Simulation summary

TlBiTiSnO6 in F-43m was studied in r2SCAN, where its volume equals 12.8 Å³/atom.

Ti2Ta3V3O16 in P-1 was studied in r2SCAN (remark: the magnetic order is undecided), where its largest atomic moment equals 1.49 μB, its magnetisation equals 0.00 T and its lead of parallel spins over the best other order equals -5 meV per magnetic atom.